Crystal	Theory	Remark	Segregation energy of the defect from the WSi2 lattice interior (negative = trapped at the boundary) [eV]
diffusion of the W self-interstitial along the (114)[1-10] symmetric tilt grain boundary in C11b WSi2	PBEsol	not checked against measurements	-5.88